{"formula": "ZnHg2Cd2S5", "sg": "I-4m2, No. 119", "xc": "r2SCAN-L", "conduction-band effective mass [m0]": 0.10}
{"formula": "SbGaS2Te", "sg": "Cc, No. 9", "xc": "N12", "remark": "doubtful", "conduction-band effective mass [m0]": 0.82}
{"formula": "Rb4CuAu3O8", "sg": "Cm", "xc": "DFT-PBEsol", "remark": "doubtful: it relaxed to a cell whose proportions differ from the given one's by over 8%", "conduction-band effective mass [m0]": 2.39}
{"formula": "Ba2SrS3", "sg": "P-3m1", "xc": "SCAN", "conduction-band effective mass [m0]": 0.44}
{"formula": "ordered CdS0.6Te0.4", "sg": "Imm2, No. 44", "xc": "DFT-PBEsol", "remark": "doubtful: the gap is so narrow that the bands may be inverted", "conduction-band effective mass [m0]": 0.06}
{"formula": "Cs2TlCl5", "sg": "I4mm", "xc": "SOGGA", "conduction-band effective mass [m0]": 0.72}
{"formula": "Ga2Te3Se2", "sg": "C2/m, No. 12", "xc": "r2SCAN+D4", "conduction-band effective mass [m0]": 0.38}
{"formula": "Sn2PtS6", "sg": "C2/m", "xc": "HSE06+D3", "conduction-band effective mass [m0]": 0.45}